{"formula": "tetragonal Pb4SeSnTe4", "sg": "#107", "case": "(110)-oriented surface, d_slab = 12.7 Å", "xc": "HISS", "calculated E_gap [eV]": 1.28}